Formula  Symmetry  Case  Functional  Result
orthorhombic Co1 Fe1 Ni1 Pt1  Pmmm  -  DFT-PBEsol  distance from Pt to its farthest first-shell neighbor 2.586 Å
Pt8GeSi7  Pm  -0.75% biaxial strain in the (010) plane  DFT-r2SCAN  distance from Pt to its farthest first-shell neighbor 2.987 Å; out-of-plane strain ε_⊥ for the (010) orientation 0.900 %
orthorhombic Al6 Ir2 Pt1  Pmmm  (001)-plane biaxial strain: -0.5%  DFT-PBEsol  distance from Pt to its farthest first-shell neighbor 2.791 Å; out-of-plane strain ε_⊥ for the (001) orientation 0.241 %
monoclinic Ge4 Ni2 Pd1 Pt1  Pm  uniaxial [010] strain of -0.75%  DFT-PBEsol  distance from Pt to its farthest first-shell neighbor 2.933 Å; mean transverse strain ε_trans 0.294 %
Ru2PtNiGe4  Pm  +1% uniaxial strain along [100]  DFT-PBEsol  distance from Pt to its farthest first-shell neighbor 3.187 Å; mean transverse strain ε_trans -0.440 %
orthorhombic Ir1 Pt1 Si2  Pmn21  uniaxial [010] strain of -0.75%  DFT-PBEsol  distance from Pt to its farthest first-shell neighbor 2.988 Å; mean transverse strain ε_trans 0.200 %
monoclinic Ag1 Cu4 Pt1  Pm  (001)-plane biaxial strain: +0.5%  DFT-PBEsol  distance from Pt to its farthest first-shell neighbor 2.841 Å; out-of-plane strain ε_⊥ for the (001) orientation -0.388 %
ZrPtSi  Pnma  +1.5% biaxial strain in the (001) plane  DFT-PBEsol  distance from Pt to its farthest first-shell neighbor 2.585 Å; out-of-plane strain ε_⊥ for the (001) orientation -1.005 %
monoclinic Ge1 Ni1 Pt1 Si1  Pm  (100)-plane biaxial strain: +2%  DFT-PBEsol  distance from Pt to its farthest first-shell neighbor 2.909 Å; out-of-plane strain ε_⊥ for the (100) orientation -1.886 %
orthorhombic Fe1 Mn1 Ni1 Pt1  Pmmm  -  DFT-PBE  distance from Pt to its farthest first-shell neighbor 2.677 Å
orthorhombic Ag1 Pt3  Cmmm  uniaxial [001] strain of -1.5%  DFT-PBEsol  distance from Pt to its farthest first-shell neighbor 2.797 Å; mean transverse strain ε_trans 0.479 %
orthorhombic Ag1 Pt1 Ta3 W3  Pmmm  (001)-plane biaxial strain: -1.5%  DFT-r2SCAN  distance from Pt to its farthest first-shell neighbor 3.382 Å; out-of-plane strain ε_⊥ for the (001) orientation 1.571 %
orthorhombic Ni2 Pt1  Immm  uniaxial [100] strain of -3%  DFT-PBEsol  distance from Pt to its farthest first-shell neighbor 2.579 Å; mean transverse strain ε_trans 0.931 %
monoclinic Hf1 Pt1 S4  P2/m  uniaxial [100] strain of +1.5%  PBE+D3(BJ)  distance from Pt to its farthest first-shell neighbor 2.439 Å; mean transverse strain ε_trans -0.156 %
orthorhombic Pt1 Si1 Ti1  Pnma  -  DFT-PBEsol  distance from Pt to its farthest first-shell neighbor 2.966 Å
orthorhombic Co1 Fe1 Pt1  Imm2  uniaxial [010] strain of +1%  DFT-PBEsol  distance from Pt to its farthest first-shell neighbor 2.624 Å; mean transverse strain ε_trans -0.400 %
monoclinic Ni1 Pt2 Si4 Ti1  Pm  uniaxial [010] strain of -1%  DFT-PBE  distance from Pt to its farthest first-shell neighbor 2.962 Å; mean transverse strain ε_trans 0.357 %
TiSnPt2S8  C2/m  +3.6% biaxial strain in the (001) plane  DFT-PBE  distance from Pt to its farthest first-shell neighbor 2.446 Å; out-of-plane strain ε_⊥ for the (001) orientation -1.764 %
orthorhombic Co2 Pd1 Pt1  Cmmm  -  DFT-PBE  distance from Pt to its farthest first-shell neighbor 2.683 Å
K2PtSeS  Pmmm  -2.4% biaxial strain in the (001) plane  DFT (LDA)  distance from Pt to its farthest first-shell neighbor 2.425 Å; out-of-plane strain ε_⊥ for the (001) orientation 1.583 %
monoclinic Ge1 Pt3 Si3 Ti1  Pm  uniaxial [010] strain of -1%  DFT-PBE  distance from Pt to its farthest first-shell neighbor 2.952 Å; mean transverse strain ε_trans 0.325 %